First-principles data

vdW-DF-cx gives triclinic C24H20ClNO2S2 in P-1, triclinic (remark: doubtful) a m_h* (harmonic average over directions) of 7.699 m₀. rVV10 gives tetragonal Pd8Cr in I4/mmm, tetragonal (FM ordering) (remark: doubtful: it includes the strain energy of another functional's geometry) an E_f of 0.02 eV atom⁻¹.